First-principles data

Compound; Case; Functional; Remark; Energy of the initial state with respect to the neutral dangling bond plus free HCl [eV]; ΔE_FS vs. DB⁰ + HCl(g) [eV]; Energy of the separated products relative to the separated reactants [eV]
near-interface Si dangling bond with two O and one Si back-bonds at SiO₂ on Si(001) (model 2); 0.9 Å into the amorphous SiO2 from interface 1, total charge 0, reaction: Si• + HCl → Si-Cl + H; LC-ωPBE; "one path at one site in one model; not checked against measurements"; 0.06; 0.18; 0.15